* shorted metal-insulator-metal capacitor with CoAl(110) electrodes and a wurtzite Ga0.67Sc0.33N(0001) dielectric, 8 cation planes thick, ordered alloy with zigzag chains of the rarer cation, CsCl-type CoAl strained to fit the film, abrupt single-domain model, at the interface that the polarization points away from: r2SCAN+rVV10 (remark: not checked against measurements; the electrode is strained by up to 6.6%) density of atomic contacts across the interface between film-side Sc and electrode-side Co 7.0 per nm², smallest interatomic separation between film-side Sc and electrode-side Co 2.62 Å, mean interfacial bond length between film Sc and electrode Co 3.01 Å, density of atomic contacts across the interface between film-side Ga and electrode-side Co 4.7 per nm², smallest interatomic separation between film-side Ga and electrode-side Co 2.65 Å, mean interfacial bond length between film Ga and electrode Co 2.74 Å